DFT results

Crystal  Case  Functional  Remark  lg of the reactive collision probability at the surface at 250 °C
amine-functionalized monoclinic HfO2(001) bearing 3.8 bridging NH2 and 3.8 bridging OH groups per square nanometer  reaction O-H* + HfCl4 → O-HfCl3* + HCl at a full inhibitor layer of butanethiol (bound by BuSH + NH2* → C4H9S* + NH3; 3.8 per nm²), less one molecule per cell,, A = 1.06 nm², P = 10 Pa  transition-state theory on ωB97M-V//r2SCAN+rVV10  not checked against measurements; no saddle was found; the products lie above the transition state; the slab has a lower form; with estimated vibrations  0.0